DFT results

At the HSE06 + transition-state theory with a kT/h prefactor level, a regular Si-O bond near the interface of HfO2/SiO2 on Si0.75Ge0.25(001) strained to Si (0.5 Å into the amorphous SiO2 from interface 1, the upper (001) face of Si0.75Ge0.25 against SiO2, total charge 0, reaction: Si-O + H2 → Si-H + H-O) (remark: one path at one site in one model; may include a change elsewhere in the stack; not checked against measurements) shows a log10 of the backward rate constant in s⁻¹, including ZPE correction, at 125 °C of 1.6 and a log10 of the backward rate constant in s⁻¹, including ZPE correction, at 400 °C of 6.4.